## underdense amorphous InGaZnO$_4$ of density 5.24 g/cm³, O atom (bonded to 2 In, 1 Ga and 1 Zn; 2.93 Å from the defect) at interstitial H (charge -1; as H on metal; nearest metals Ga at 1.6 Å, Zn at 1.8 Å, Ga at 3.0 Å, Zn at 3.2 Å and Ga at 3.3 Å)
r²SCAN results
remark: not checked against measurements; a learned potential made the glass; usually not the lowest form at this charge; without the cell's charged background, about 0.2 eV higher per unit of positive charge; with the core hole its sign may differ
initial-state O 1s binding-energy shift (relative to its element's mean in the defect-free film): 0.17 eV
initial-state O 1s binding-energy shift (relative to the same atom without the defect): 0.08 eV

## reaction Ni(dmap)* + O* → Ni(CH3N(CH2)CH2CH(CH3)O)* + OH* on Ni(111), dmap: 1-dimethylamino-2-propoxide
RPBE//rev-vdW-DF2 results
activation barrier from the separately adsorbed reactants: 1.65 eV

## O site occupied by N in a stack of amorphous SiO$_2$ between two W(110) contacts with an extra 1.8 O per nm², at interface 1, 1.3 Å away from the last atomic plane of the electrode, bonded to 1×Si and 2×W, 8.8×10¹³ cm⁻²
PBEsol results
remark: one site in one model; not checked against measurements
formation energy at the electrode's Fermi level (against N2 molecules and O2 molecules): 1.84 eV

## Rh(acac)(cod) adsorbed on Rh(111) precovered with 0.6 acac per nm², 1.57 nm² cell, acac: acetylacetonate, cod: 1,5-cyclooctadiene
rev-vdW-DF2 results
shortest bond from adsorbate Rh to surface Rh: 2.99 Å
shortest bond from adsorbate C to surface Rh: 2.15 Å
shortest bond from adsorbate O to surface Rh: 2.10 Å
longest C-C bond length within the adsorbate: 1.54 Å
longest Rh-O bond length within the adsorbate: 2.12 Å
longest C-O bond length within the adsorbate: 1.39 Å

## interstitial H near the interface of pseudomorphic Si0.5Ge0.5 on Si(001), 8.1 Å into the Si0.5Ge0.5 from interface 1, bonded to 1 Ge + 1 Si at charge +1, bonded to 1 Si at charge -1
HSE06 results
remark: one site in one model
net spin moment (charge state -1): 0.00 μB
length of the H atom's shortest bond, to Si (charge state -1): 1.613 Å
intrinsic atomic orbital (IAO) charge of the H atom (charge state -1): -0.21 e

## the gas-phase dissociative ionization e⁻ + SnCl2(py) → SnCl(py)⁺ + Cl + 2 e⁻, py: pyridine
ωB97M-V//ωB97X-D3(BJ) results
remark: not checked against measurements
thermochemical threshold energy at 0 K: 9.85 eV

## centrosymmetric orthorhombic (Pbcn) HfO$_2$ with Ge dopants on 18.8% of the metal sites, 0 GPa, Hf$_{26}$Ge$_6$O$_{64}$ quasirandom supercell, single configuration
HSE06 on r2SCAN+rVV10 geometries results
remark: not checked against measurements; the monoclinic phase is strongly distorted
energy relative to the monoclinic phase: 11.9 meV per formula unit

## alpha-quartz SiO$_2$, O vacancy defect next to an O vacancy defect (v$_{\mathrm{O}}$–v$_{\mathrm{O}}$), charge +1, spin 1/2, about C1 symmetry, nucleus: Si with 4 O at 1.61 to 1.62 Å, 3.07 Å from the atom with the most spin
HSE06 results
remark: this charge is never the stable one; the isotropic part lacks core polarization
principal ²⁹Si hyperfine value (smallest in size): -21.7 MHz
principal ²⁹Si hyperfine value (middle in size): -21.8 MHz
principal ²⁹Si hyperfine value (largest in size): -27.1 MHz